DFT results

At the DFT-PBEsol level, the (10-11) face of CoPt4 (R-3m, no. 166) (9.4 Å thick film) shows a net magnetic moment of 0.6 μB per atom.

According to DFT-r2SCAN, Pd2AgAuZn (Cmcm) has a density of 12.51 g/cm³, a mean distance to the nearest neighbour of 2.688 Å, a lattice constant a of 4.157 Å, a lattice constant b of 17.96 Å, a lattice constant c of 4.148 Å and a mean distance from Au to its 12 nearest neighbours of 2.887 Å.

At the DFT-r2SCAN level, the neutral palladium vacancy (12-fold site) in Pd7AgSe2 (I4/mmm, no. 139) (30 atoms/cell) shows a mean outward shift of the defect site's first shell of neighbours of -0.007 Å and a largest shift of a host atom of 0.069 Å.

At the DFT-HSE06 level, the (010) face of Sn3GeSi2 (Cm, no. 8) (slab thickness 4.2 Å, H-passivated) shows a calculated band gap of 2.4 eV.

According to DFT-PBEsol, a niobium atom occupying a vanadium lattice site in V2CdCl6 (C2/m, no. 12) (sublattice concentration 1/6) (remark: not the ground state; doubtful: the cells may be in different spin or electronic states, so their differences needn't come from the stated change) has a net spin moment of the cell of 12 μB.

At the mBEEF level, the (010) face of ZrTaC2 (Pmmn, no. 59) (6.8 Å thick film) shows a work function of 3.5 eV.

At the DFT (LDA) level, an ultrathin sheet of Mo4Se7S (R3m, no. 160) (1 monolayer) (remark: doubtful) shows an ionization potential of 5.5 eV.

According to MS-PBEl, a hafnium atom occupying a tantalum lattice site in TaRu3Al2 (P4/mmm, no. 123) (sublattice concentration 1/4) (remark: doubtful: it includes the strain energy of another functional's geometry) has a substitution energy of -0.2 eV.

According to DFT-r2SCAN, a manganese atom occupying a niobium lattice site in TaNbC2 (P-6m2, no. 187) (sublattice concentration 1/8) has a density of states within about 0.4 eV of the Fermi level of 0.348 states/eV per atom, a spin polarisation near the Fermi level of 1.32 %, a net spin moment of the cell of 4.492 μB and a largest spin moment on one atom of 3.539 μB.

According to SCAN+rVV10, Si substituting for N (site 2 of 5) in In3Ga2N5 (Cm) (1 in 15) (remark: doubtful: it includes the strain energy of another functional's geometry) has a substitution energy of 3.9 eV.

At the DFT-PBEsol level, the (11-20) face of BaPtBi (P63/mmc, no. 194) (4.7 Å thick film) shows a density of states within about 0.4 eV of the Fermi level of 0.757 states/eV per atom.

At the MACE-MPA-0 (machine-learned potential) level, NiCu6 (C2/m, no. 12) shows a volume of 12 Å³ per atom.

At the DFT (LDA) level, the (110) surface of Mn2As (F-43m) (3.9 Å film) (remark: doubtful: it includes the strain energy of another functional's geometry) shows a surface energy of 2.1 J/m².

At the DFT-r2SCAN level, CaYRh4Sn2 (P-6m2, no. 187) shows a lattice constant a of 4.460 Å, a lattice constant c of 9.165 Å, a density of 8.182 g/cm³, a mean distance to the nearest neighbour of 2.744 Å and a shortest distance between two atoms of 2.652 Å.

According to DFT-HSE06, BaZrAs2O8 (C2/m, no. 12) has a volume of 16 Å³ per atom.

According to PET-MAD-S 1.6+D3(BJ) (machine-learned potential), Cd4ZnSeTe4 (I-4m2, no. 119) has a formation energy of -0.6 eV per atom.

According to optB88-vdW, the neutral hydrogen interstitial in YC (C2/m, no. 12) (carbon-rich, 24 atoms/cell) (remark: doubtful: it includes the strain energy of another functional's geometry) has a formation energy of -1.2 eV.

At the DFT-r2SCAN level, the (100) face of Ba2TiSe4 (I4/mmm, no. 139) (7.4 Å thick film) shows a surface energy of 0.5 J/m².

At the DFT-r2SCAN level, a gallium atom occupying a nickel lattice site in NiSe2O5 (C2/c, no. 15) (sublattice concentration 1/4) shows a net spin moment of the cell of 1 μB and a largest spin moment on one atom of 1.705 μB.

According to DFT-PBEsol, Mg2Au3Ag4 (C2/m) has a density of states within about 0.4 eV of the Fermi level of 0.270 states/eV per atom.

According to DFT-PBEsol, MgMo4Ir5 (P4/mmm, no. 123) (remark: without LO-TO splitting) has a highest zone-center phonon frequency of 307 cm⁻¹.

According to DFT-HSE06, AlGaP2S6Se2 (P1, no. 1) has a calculated band gap of 3.1 eV.

At the DFT-PBEsol level, Ba2RuAlO6 (R-3m, no. 166) (remark: not the ground state) shows a largest spin moment on one atom of 1.559 μB.

According to DFT-PBEsol, an iron atom occupying a ruthenium lattice site in Ti3MoRu2 (P4/mmm, no. 123) (sublattice concentration 1/8) has a density of states within about 0.4 eV of the Fermi level of 0.678 states/eV per atom.